{"formula": "ordered TcSe0.5S1.5", "sg": "No. 2", "xc": "HSE06", "calculated minimum direct energy gap [eV]": 1.41, "calculated Eg^SOC [eV]": 1.30}
{"formula": "Au2Pd5", "sg": "No. 15", "xc": "r2SCAN", "density of states at the Fermi energy [per eV per atom]": 1.11}
{"formula": "ZnNaKS2", "sg": "No. 15", "xc": "HSE06", "calculated electronic band gap [eV]": 3.5}
{"formula": "Ca2CoIr", "sg": "R3m", "xc": "r2SCAN+rVV10", "density of states at the Fermi energy [per eV per atom]": 0.44}
{"formula": "PtFeV2", "sg": "No. 123", "xc": "r2SCAN", "interband contribution to ε2 at 0.5 eV": 70, "interband contribution to ε2 at 0.75 eV": 58, "interband contribution to ε2 at 1 eV": 43, "interband contribution to ε2 at 1.25 eV": 33, "interband contribution to ε2 at 1.5 eV": 28, "interband contribution to ε2 at 2 eV": 23}
{"formula": "Pt9Sr2Ba", "sg": "No. 166", "xc": "r2SCAN", "heat of formation [eV per atom]": -0.8}
{"formula": "Pt3Bi3O11", "sg": "No. 201", "xc": "r2SCAN", "average atomic basin volume of bismuth from Bader analysis [Å^3]": 17.0, "average atomic basin volume of platinum from Bader analysis [Å^3]": 12.0, "average atomic basin volume of oxygen from Bader analysis [Å^3]": 11.0}
{"formula": "V2CrTe4", "sg": "No. 12", "xc": "r2SCAN", "Js [T]": 0.54, "spin polarization P at the Fermi energy [%]": 99}